First-principles data

r2SCAN meta-GGA gives near-interface oxygen vacancy in a-SiO2/a-InGaZnO4 (6.4 Å into the amorphous InGaZnO4 from interface 1, at a site bonded to 1 Ga + 1 In + 1 Zn) (remark: one site in one model; one charge is only metastable; the glass itself may hold the carrier; a nearby site is lower; a lower state of another sort isn't counted; a lower structure may be missing; the same calculation in HSE06 missed its lab check) a (+2/+1) charge transition level above the VBM of amorphous InGaZnO4 of 2.09 eV and a (+2/0) charge transition level above the VBM of amorphous InGaZnO4 of 1.70 eV.